1. Hf2Ti4AgSb in Pm: PET-OMat-S (machine-learned potential) bulk modulus 111 GPa